r2SCAN+rVV10 run on W10Mo5Tc3SnSb in Amm2, spin polarization neglected finished: mass per unit volume = 14.47 g/cc, cohesion energy = 6.99 eV atom⁻¹, Fermi-level density of states = 0.469 per eV per atom